DFT results

formula  space group  case  functional  result
Ba4Au5Ge3  Cm  neutral antisite Au on the Ge sublattice (next to 2 Au and 1 Ge), 36-atom cell  r2SCAN meta-GGA  density of states within about 0.4 eV of the Fermi level 0.380 states/eV per atom
Rh3Ge2  P-3m1  Ge-site Si, 1 in 12  PET-OMAD-S (machine-learned potential)  substitution energy -0.8 eV